First-principles data

- SmRuGe in P4/nmm, (100) face, 8.5 Å thick: PBEsol surface energy γ 1.4 J/m^2
- Fr2SnI4, slab model of the (100) surface, thickness ≈ 9 Å, indices referred to the ordered cell: HSE06 theoretical band gap 1.7 eV
- wolframite-type InVO4: DD-RSH-CAM theoretical largest energy gap near the Fermi level 4.105 eV, theoretical electronic gap between occupied and empty levels 4.105 eV
- MnRhNiGa in F-43m, (110) face, 6.2 Å thick: MACE-MPA-0 (machine-learned potential) surface energy γ 1.5 J/m^2
- Ta2Sn in I4/mmm, (101) face, 9.8 Å thick: r²SCAN theoretical band gap 0.0 eV
- SnPbSi6C4Ge4 in Amm2: MACE-MPA-0 (machine-learned potential) (remark: doubtful: it relaxed to a cell whose proportions differ from the given one's by over 8%) E_f 0.3 eV/atom
- SnMoSe4, Cl substituting for Se (next to 2 Mo and 1 Sn) in a sheet, 1 in 24: HSE06 theoretical electronic gap between occupied and empty levels 0.000 eV
- Nb12Al3Sn in Pmmm, neutral Nb-on-Al antisite (site 2 of 2), 32-atom cell, from the pure elements: HSE06 (remark: doubtful: it includes the strain energy of another functional's geometry) energy of formation 0.2 eV
- ordered HfS1.75Se0.25, neutral Hf-site vacancy (site 2 of 4) in a sheet, vs. pure elements, 36 atoms/cell: r²SCAN (remark: doubtful: it includes the strain energy of another functional's geometry) energy of formation 8.7 eV
- ErPdCu4 in F-43m, Zn substituting for Pd, 1 in 4: PBEsol length of lattice vector a 6.956 Å, mean dopant–neighbour distance over the 16 closest atoms 2.914 Å, per-atom volume change ΔV/V_0 0.082 %
- MoCo2Ni in I-4m2, vanadium substitutional on Mo, substituted fraction x = 1/9: PBEsol near-Fermi-level density of states (DOS, window half-width ≈ 0.4 eV) 1.102 states/eV per atom, spin polarisation near the Fermi level -28.41 %, net spin magnetisation per cell 11.96 μB, largest atomic spin magnetic moment 0.852 μB
- TiTaCr4 in F-43m: r2SCAN+rVV10 near-Fermi-level density of states (DOS, window half-width ≈ 0.4 eV) 0.656 states/eV per atom